ordered Ta0.75Nb0.25Al (space group Pm, No. 6) by r2SCAN => avg. NN distance at the Ta site (12 neighbors) 2.873 angstrom